First-principles data

Cs6V2Br5F7 (P4/mmm, No. 123) by r²SCAN+U → E_form -2.58 eV per atom
LaBe2H7 (R-3m, No. 166) by r2SCAN meta-GGA → E_form -0.27 eV per atom
Ba2SrY4O9 (R3, No. 146) by r2SCAN meta-GGA → E_form -3.48 eV per atom
CsKFe2S4 (P-1, No. 2) by r2SCAN meta-GGA → E_form -1.07 eV per atom
Fe2O3 (C2, No. 5) by r²SCAN+U → E_form -1.65 eV per atom [experimental value: Fe2O3 (R-3c): formation enthalpy = -824.2 kJ/mol]
Li2Ag2SiTe4 (I-42m, No. 121) by r2SCAN meta-GGA → E_form -0.38 eV per atom
NiHf2Te2 (R-3m, No. 166) by DFT (PBE) → E_form -0.43 eV per atom
R-Nb2O5 (C2/m, No. 12) by r²SCAN+rVV10 → E_form -2.90 eV per atom [experimental value: Nb2O5 (phase not stated): formation enthalpy = -1939 kJ/mol (298 K)]
SrCaGe (Pnma, No. 62) by r2SCAN meta-GGA → E_form -0.67 eV per atom
TiMnSn (P4/nmm, No. 129) by r2SCAN meta-GGA → E_form -0.24 eV per atom
L21 Co2VSn by r2SCAN meta-GGA → E_form -0.08 eV per atom
GdScTa2B6 (Pm, No. 6) by r2SCAN meta-GGA → E_form -0.77 eV per atom
Mn2As (P4/nmm, No. 129) by r²SCAN+rVV10 → E_form -0.38 eV per atom
Li3Fe2O5 (P1, No. 1) by r²SCAN+U → E_form -1.82 eV per atom
Mo2CrB2 (P4/mbm) by r2SCAN meta-GGA → E_form -0.43 eV per atom
TaV2C2 (P6_3/mmc, No. 194) by r2SCAN meta-GGA → E_form -0.54 eV per atom
SrYCoMnO6 (P-1, No. 2) by r²SCAN+U → E_form -2.54 eV per atom
SrBe2F6 (P2, No. 3) by r²SCAN0 → E_form -3.82 eV per atom
NbMoO4 (I4_1md, No. 109) by r²SCAN+U → E_form -2.59 eV per atom
LiYTe2 (P-3m1, No. 164) by r2SCAN meta-GGA → E_form -1.54 eV per atom
TiPdIn (P63/mmc) by DFT (PBE) → E_form -0.44 eV per atom
wurtzite AlSb by DFT (PBE) → E_form -0.17 eV per atom [experimental value: AlSb (cubic, F-43m): formation enthalpy = -50.2 kJ/mol (298 K)]
ZrMo2O8 (P-3m1, No. 164) by r²SCAN+U → E_form -2.43 eV per atom
Na2PaF7 (C2/c, No. 15) by r²SCAN+rVV10 → E_form -3.71 eV per atom